{"compound": "orthorhombic InVO4", "system": "bands: hse06, direction: fastest, kelvin: 300, field: 300, length: 50, alpha: 1.0", "method": "ensemble Monte Carlo (on r²SCAN's valleys corrected by HSE06, with an input set by hand)", "remark": "with an input chosen by hand", "electron drift velocity vd at E = 300 kV/cm [10⁷ cm/s]": 0.54, "average energy per electron in an electric field of 300 kV/cm [eV]": 0.053, "average electron velocity over the first 50 nm at 300 kV/cm [10⁷ cm/s]": 0.53, "MC-simulated electron mobility μn along the applied field [cm²/Vs]": 25}
{"compound": "scheelite-type SrWO4", "method": "ensemble Monte Carlo (on r²SCAN's valleys corrected by HSE06)", "electron drift velocity vd at E = 300 kV/cm [10⁷ cm/s]": 0.09}